ScCd3InO6 (#160), lead-for-indium substitution, 1 out of 4 | r2SCAN+rVV10 | substitution energy 1.9 eV
Ti2CSb (#166) | HSE06 hybrid DFT (remark: doubtful: it includes the strain energy of another functional's geometry) | formation energy -0.7 eV/atom